An inhibitor layer of aniline (bound by aniline → C6H6N* + H*) on unpassivated a-Al<sub>2</sub>O<sub>3</sub> slab without adsorbates (surface cell area 1.11 nm², 0.9 molecules nm⁻²) was studied in r²SCAN+rVV10 (remark: one patch of a glass that a learned potential made), where its mean d(N-Al) of the bonds to the surface equals 1.81 Å, its mean charge of a molecule's largest adsorbed fragment from Bader analysis equals -0.83 e and its inhibitor-induced change in the dipole moment of the cell, relative to the uninhibited surface, positive if its positive end points away from the surface equals 0.00 e Å.